{"formula": "Ba₆In₂ON", "sg": "Fm-3m, no. 225", "xc": "MACE-MPA-0 (machine-learned potential)", "θD^el [K]": 147.5}
{"formula": "TiCu₂Pt", "sg": "P4mm, no. 99", "xc": "DFT (PBEsol)", "θD^el [K]": 322.0}
{"formula": "LiZn₂AlSe₄", "sg": "I-4, no. 82", "xc": "DFT (PBEsol)", "θD^el [K]": 267.8}
{"formula": "Mg2SrO3", "sg": "P-3m1", "xc": "DFT (PBEsol)", "θD^el [K]": 608.6}
{"formula": "GaBN₂", "sg": "P-4m2, no. 115", "xc": "r2SCAN meta-GGA", "θD^el [K]": 952.4}
{"formula": "ScPt₂Ga", "sg": "P4/mmm, no. 123", "xc": "DFT (PBEsol)", "θD^el [K]": 262.2}
{"formula": "Hf₃Zn", "sg": "P4/mmm, no. 123", "xc": "DFT (PBEsol)", "θD^el [K]": 250.4}
{"formula": "TiAgSn", "sg": "P6₃/mmc, no. 194", "xc": "DFT (PBEsol)", "θD^el [K]": 290.1}
{"formula": "KTlI2", "sg": "R3m", "xc": "WC", "θD^el [K]": 102.0}
{"formula": "BaCu2In", "sg": "R-3m", "xc": "HSE06 hybrid DFT", "θD^el [K]": 196.9}
{"formula": "MgCd₄S₅", "sg": "I-4, no. 82", "xc": "DFT (PBEsol)", "θD^el [K]": 233.4}
{"formula": "AuPd2Sn", "sg": "P3m1", "xc": "DFT (PBEsol)", "θD^el [K]": 144.0}